Computed values

PdScY(001) (Pnma), 4.2 Å film by MS1 -> calculated band gap 0.00 eV
Sn2BaRb2Se4(010) (C2/m), 8.5 Å film by HSE12 -> calculated band gap 2.13 eV
RhMnHf2, (110) film, about 9 Å thick by DFT-HSE06 -> density of states within about 0.2 eV of the Fermi level 0.359 states/eV per atom, spin polarisation near the Fermi level -28.96 %, largest spin moment on one atom 3.935 μB
CoFe6Ge (P4/mmm), Co-site Ir (Ir_Co), 1 in 4 by MACE-MPA-0 (machine-learned potential) -> substitution energy 0.02 eV